Calculated properties

(1 1 0) tetragonal intermetallic CoPt₃ surface (P4/mmm, tetragonal), 7.7-Å-thick slab / PBEsol+DMFT / largest lasting moment of a d shell in the paramagnet 1.820 μB / largest instantaneous moment of a d shell 1.994 μB